Computed values

With r2SCAN+rVV10, we obtain for a Si atom (bonded to 2 H and 2 Cl) of intact adsorbed SiH2Cl2 on pristine α-Al2O3(0001) (adsorbate coverage of 0.73 per nm²) (remark: at best metastable, as a reacted form is lower) a length of the shortest silicon–hydrogen bond of 1.46 Å, a Si-H bond length (max) of 1.47 Å, a length of the shortest silicon–chlorine bond of 2.09 Å, a Si-Cl bond length (max) of 2.10 Å and a height along the surface normal, measured from the adsorbate-free slab's topmost heavy atom of 2.8 Å.

With r2SCAN+rVV10, we obtain for a Si atom (in C2H8NSi; bonded to 2 H and N, and to O of the surface) of reacted SiH3(NMe2) (split into C2H8NSi (on O and Zn) and H (on Ga)) on bare amorphous InGaZnO4 substrate (adsorbate coverage of 0.86 per nm²) (remark: one small patch, and a learned potential made the glass; other products may be lower) a length of the shortest silicon–hydrogen bond of 1.48 Å, a Si-H bond length (max) of 1.49 Å, a Si-N bond distance of 1.82 Å, an interatomic distance of the Si-O bond (adsorbate to substrate) of 1.60 Å and a height along the surface normal, measured from the adsorbate-free slab's topmost heavy atom of 1.2 Å.

Calculations on a Si atom (in H7NSi3; bonded to 2 H and N, and to 2 W of the surface; Si-N 1.82 Å, Si-surface W 2.53 to 2.65 Å) of reacted trisilylamine (split into H8NSi3 (on W) and H (on W)) on uncovered (110) face of tungsten (adsorbate coverage of 0.88 per nm²) with r2SCAN+rVV10 (remark: other products may be lower) yield a length of the shortest silicon–hydrogen bond of 1.48 Å, a Si-H bond length (max) of 1.71 Å and a height along the surface normal, measured from the adsorbate-free slab's topmost heavy atom of 2.1 Å.

With r2SCAN+rVV10, we obtain for a Si atom (bonded to 3 H, and to 2 Ni and Si of the surface) of intact adsorbed SiH3 on bare NiSi(010), in the setting Pnma, whose b is the shortest axis (coverage 0.89 per nm²) (remark: the thin slab distorts; the surface is metastable, as it has a lower form; at best metastable, as a reacted form is lower) a length of the shortest silicon–hydrogen bond of 1.49 Å, a Si-H bond length (max) of 1.65 Å, a distance from Si to the nearest surface Ni atom of 2.31 Å, a largest Si(adsorbate)–Ni(surface) bond distance of 2.50 Å, a d(Si–Si) to the surface of 2.33 Å and a height along the surface normal, measured from the adsorbate-free slab's topmost heavy atom of 1.7 Å.